Calculated properties

formula  symmetry  case  theory  first inflection point of the S K-edge with a full core hole [eV]  energy of the first absorption maximum at the sulfur K edge in the full-core-hole (FCH) approximation [eV]  σ_abs at the first S K-edge XAS peak (FCH) [Mb]  energy of the strongest S K-edge peak (full core hole) [eV]
SrTeS3  Pna21  element: S, hole: whole  r2SCAN, with a whole hole  2469.6  2470.1  0.141  2470.1